We ran r2SCAN+rVV10 and PBEsol+U on MnIn2Se2S2 (C2, no. 5) (remark: signs depend on the cell's orientation) and found that its piezoelectric coefficient e34 is 0.18 C m⁻² and its piezoelectric coefficient e36 is 0.08 C m⁻².

We ran r2SCAN on L10 CoNi (P4/mmm, no. 123) and found that its frequency of the highest phonon mode is 302 1/cm, its mean phonon frequency is 211 1/cm, its θ_D (from mean phonon frequency) is 404 K, its width of the widest forbidden frequency range between phonon bands is 0 1/cm, its ZPE is 39.2 meV per atom and its heat capacity per unit mass at constant volume and 298 K is 0.388 J g⁻¹ K⁻¹.